According to LAK, CaAuGe (P-62m) (remark: doubtful: it includes the strain energy of another functional's geometry) has a heat of formation of -0.52 eV atom⁻¹.

Measurements on TiO2 (phase not stated) find a formation enthalpy of -226 kcal/mol (298 K). According to RPBE, TiO2 (P6222) has a heat of formation of -3.00 eV atom⁻¹.

According to PET-OMAD-S (machine-learned potential), CsCu4Se3 (P4/mmm) has a heat of formation of -0.37 eV atom⁻¹.

At the PBE level, SnSiO4 (C2221) shows a heat of formation of -2.05 eV atom⁻¹.

At the PBEsol level, Ge3Sn (P-6m2) shows a heat of formation of 0.06 eV atom⁻¹.

According to r2SCAN, Al4NPAs2 (Cm) has a heat of formation of -0.66 eV atom⁻¹.

In experiments on TiS (P63/mmc), the formation enthalpy is -65 kcal/mol (298 K). According to PBE, titanium monosulphide (Cmcm) has a heat of formation of -1.43 eV atom⁻¹.

According to PBEsol, GaAlNSb (Pmc21) (remark: doubtful: it includes the strain energy of another functional's geometry) has a heat of formation of -0.22 eV atom⁻¹.

According to PET-OMat-S (machine-learned potential), WMoGeSi3 (Amm2) has a heat of formation of -0.29 eV atom⁻¹.

According to PBEsol, barium titanium trisulfide (P63/mmc) has a heat of formation of -1.74 eV atom⁻¹.

At the PBE level, Sn3Ge (P3m1) shows a heat of formation of 0.05 eV atom⁻¹.

At the PET-OMat-S+D3(BJ) (machine-learned potential) level, BiSb3Te6 (C2/m) shows a heat of formation of -0.15 eV atom⁻¹.

At the PBEsol level, Pb4SeS3 (P4/mmm) (remark: doubtful: it includes the strain energy of another functional's geometry) shows a heat of formation of -0.53 eV atom⁻¹.

At the LDA level, MgCd2CoO4 (P3m1) (remark: not the ground state; doubtful: it includes the strain energy of another functional's geometry) shows a heat of formation of -1.47 eV atom⁻¹.

When YAlO3 (perovskite, Pnma) is measured, the formation enthalpy is -1813.4 kJ/mol (298 K). At the PBEsol level, yttrium monoaluminate (R32) shows a heat of formation of -3.18 eV atom⁻¹.

According to r2SCAN, RuWO5 (Pmma) (remark: doubtful: it includes the strain energy of another functional's geometry) has a heat of formation of -1.74 eV atom⁻¹.

At the PBEsol level, InAlAsP (Pmm2) shows a heat of formation of -0.34 eV atom⁻¹.

At the PET-OMat-S (machine-learned potential) level, InB5N6 (P-6m2) (remark: doubtful: it includes the strain energy of another functional's geometry) shows a heat of formation of 0.37 eV atom⁻¹.

At the LDA level, a two-dimensional crystal of potassium iodide shows a heat of formation of -1.77 eV atom⁻¹.

According to r2SCAN, Mg3Au (P63/mmc) (remark: doubtful: it includes the strain energy of another functional's geometry) has a heat of formation of -0.38 eV atom⁻¹.

According to MACE-MPA-0 (machine-learned potential), HfPtS4 (P2/m) (remark: doubtful: it includes the strain energy of another functional's geometry) has a heat of formation of -0.84 eV atom⁻¹.

According to LAK, W3Nb3Co7 (R3m) (remark: doubtful: it includes the strain energy of another functional's geometry) has a heat of formation of 0.27 eV atom⁻¹.

At the PBE level, WTi3O8 (Cmmm) shows a heat of formation of -2.72 eV atom⁻¹.

At the PET-OMat-S (machine-learned potential) level, In5PAs2Sb2 (Cm) shows a heat of formation of -0.17 eV atom⁻¹.

At the rSCAN level, HfTaGe2Si2 (C2) (remark: doubtful: it includes the strain energy of another functional's geometry) shows a heat of formation of -0.36 eV atom⁻¹.

According to PBEsol, MoGeC2 (P3m1) has a heat of formation of 0.52 eV atom⁻¹.

According to PBE+U, Na2Ti4Cr2O13 (C2/m) has a heat of formation of -2.86 eV atom⁻¹.

As measured, TiSb (P63/mmc) has a formation enthalpy of -140.6 kJ/mol, or -0.7286 eV/atom (combustion calorimetry). According to PET-OMAD-S (machine-learned potential), titanium monoantimonide (Fm-3m) has a heat of formation of -0.35 eV atom⁻¹.

According to PBEsol, Ni4SiGe3 (Cm) has a heat of formation of -0.39 eV atom⁻¹.

According to PBEsol, Ti2NbAl5 (Pmm2) (remark: doubtful: it includes the strain energy of another functional's geometry) has a heat of formation of -0.39 eV atom⁻¹.

According to PBE, Ge9C (R3m) has a heat of formation of 0.28 eV atom⁻¹.

According to r2SCAN, InGaPSb (P3m1) (remark: doubtful: it includes the strain energy of another functional's geometry) has a heat of formation of -0.23 eV atom⁻¹.